[rev-vdW-DF2] Pb2ZnI6 (space group P-31m): energy of formation = -0.93 eV/atom